According to r²SCAN+rVV10, ZrHg₃Te₂Br₆ (R3̄m) (spin-paired calculation) has a density of 5.86 g/cm³ and a cohesive energy of 2.76 eV/atom.
According to r2SCAN, LiKSe (P4/nmm) has a highest vibration at Γ, without the longitudinal shift of 372 cm⁻¹, a frequency of the strongest Raman line of 135 cm⁻¹, a scattering efficiency of the strongest Raman line above 50 cm⁻¹ of 36.6 10⁻⁹ per cm and steradian, a scattering efficiency of all the Raman lines above 50 cm⁻¹, longitudinal ones aside of 114.1 10⁻⁹ per cm and steradian and a share of the strongest Raman line in the area of all above 50 cm⁻¹, longitudinal ones aside of 32 %.
According to r2SCAN, SrTl₂Cl₄ (I4/mmm) has an electronic permittivity of 3.83.
According to r²SCAN+rVV10, SnInTlTe₄ (I222) has a lowest optical vibration of 15 cm⁻¹, a highest vibration at Γ, with the longitudinal shift of 204 cm⁻¹ and a frequency of Tl in step with its own copies of 38 cm⁻¹.
At the r²SCAN+rVV10 level, demicheleite-(Cl) (bismuth sulfide chloride) shows a computed band gap of 1.92 eV. When BiSCl (Pnma) is measured, the band gap is 1.89 eV (SbSI type).
At the PBE level, InScLi₂ (Fm3̄m) shows a volume of 18.2 Å³ per atom.
At the r2SCAN level, SnCd₂K₂P (P4/nmm) shows a volume of 28.8 Å³ per atom.
According to r2SCAN, cubic distrontium silicide has a density of 3.04 g/cm³, an energy above competing phases of 6 meV/atom and a cohesive energy of 3.21 eV/atom.
According to r²SCAN+rVV10, bismuth selenobromide (Pnma) has a field gradient Vzz at Br of -17.40 10²¹ V/m², an asymmetry η of the gradient at Br of 0.42, a quadrupole resonance frequency of ⁷⁹Br of 66.9 MHz and a quadrupole coupling of ⁷⁹Br of 129.9 MHz.
At the r²SCAN+rVV10 with independent particles and r²SCAN+rVV10's gap, where absorption reaches 1 per μm level, tin(IV) selenide (P4₂/nmc) (remark: by direct transitions alone, 0.17 eV above the indirect gap) shows a photon energy at which absorption reaches 1 per μm of 0.79 eV.
At the r2SCAN level, IrRhSc₂ (P4/mmm) shows a density of 9.66 g/cm³, an energy above competing phases of 11 meV/atom, a cohesive energy of 6.26 eV/atom and a states at Fermi level of 0.25 per eV per atom.
According to r²SCAN+rVV10 with independent particles and HSE06's gap, where absorption reaches 1 per μm, InZn₂Si₂As₅ (C222₁) has a photon energy at which absorption reaches 1 per μm of 1.78 eV.